DFT results

1. famatinite-type In0.75Ga0.25As, neutral gallium-site vacancy (V_Ga), 32-atom cell, from the pure elements: vdW-DF (remark: doubtful: it includes the strain energy of another functional's geometry) formation energy E_f 2.26 eV
2. HfTi2VO8 (010) [No. 71], 9.8 Å film: vdW-DF2 DOS near EF (about ±0.2 eV) 0.193 states/eV per atom, spin polarization ratio near the Fermi energy 93.44 %, largest on-site spin moment 1.684 Bohr magnetons
3. ordered In0.6Ga0.4N [No. 160], neutral antisite gallium on the indium sublattice (Ga_In) (site 2 of 3), 30-atom cell: TPSSh computed largest energy gap near the Fermi level 0.638 eV, computed occupied-unoccupied gap 0.638 eV
4. VWMoRu (110) [No. 216], 8.7 Å film: r²SCAN average nearest-neighbor distance 2.569 Å, extent of the slab's atomic coordinates along the surface normal 6.428 Å, closest atom–atom distance 2.506 Å
5. TiCoNi2Al2 [Cmmm]: optPBE-vdW DOS near EF (about ±0.2 eV) 0.548 states/eV per atom
6. Hf2Ni2Si3 [No. 11]: r²SCAN DOS near EF (about ±0.4 eV) 0.386 states/eV per atom
7. ordered Cd0.5Hg0.5S [No. 123]: GGA-PBEsol V/N 20.1 Å³ per atom
8. ScInZnSe3 [Cmcm], (110) surface, 11.2 Å film: GGA-PBEsol ionisation energy 5.16 eV
9. Zr12PS19Te4, two-dimensional crystal: r²SCAN work function Φ 6.35 eV
10. La4GePTe2 [P2/m], neutral Te-on-P antisite, 32-atom cell, from the pure elements: PET-MAD-S 1.6 (machine-learned potential) formation energy E_f -0.10 eV
11. V2MoGe6 [No. 21], neutral vanadium-site vacancy (v_V), 36-atom cell, from the pure elements: GGA-PBEsol formation energy E_f 1.97 eV
12. ordered CdSe0.125Te0.875 [No. 160], neutral tellurium-site vacancy (V_Te) (site 4 of 7), 48-atom cell, from the pure elements: DFT-LDA (remark: doubtful: it includes the strain energy of another functional's geometry) formation energy E_f 3.19 eV
13. Ir4Al2InSn3 [No. 6]: OFR2 DOS near EF (about ±0.4 eV) 0.326 states/eV per atom
14. Mg4YPt2 [No. 136], indium at the magnesium position (In_Mg), 1 in 32: r2SCAN+SOC DOS near EF (about ±0.4 eV) 0.487 states/eV per atom
15. ordered Ga0.5Al0.5Te [No. 187], silicon at the gallium position (Si_Ga), 1 in 8: rVV10 substitution energy 1.43 eV
16. Y2Pd3RhGe4 [C222], In substituting for Pd (4-fold site), 1 in 9: GGA-PBEsol (remark: doubtful: it relaxed to a cell whose proportions differ from the given one's by over 8%) substitution energy 1.61 eV